First-principles data

At the r2SCAN meta-GGA level, a Zn atom (bonded to 4 O; 2.29 Å from the defect) at interstitial H (charge -1; as H on metal; nearest metals Ga at 1.5 Å, Zn at 2.3 Å, Ga at 2.5 Å, Ga at 2.9 Å and Zn at 3.0 Å) in glassy InGaZnO4 (remark: not checked against measurements; a learned potential made the glass; the structure isn't a minimum in HSE06; usually not the lowest form at this charge; without the cell's charged background, about 0.2 eV higher per unit of positive charge; with the core hole its sign may differ) shows an initial-state contribution to the Zn 1s binding energy shift from the average over Zn atoms in the defect-free film of -0.37 eV and an initial-state Zn 1s core-level binding energy shift relative to the same atom in the defect-free structure of 0.12 eV.